DFT results

CrP4 (chromium tetraphosphide) [C2/c, No. 15], (110) face, half a plane of P termination above P, from the bulk band edges by r²SCAN => E_vac − E_VBM 5.23 eV
Ag3F8 [P21/c], (10-1) surface, ending in AgF3 over half a plane of F and Ag, from the bulk band edges by r²SCAN => E_vac − E_VBM 8.73 eV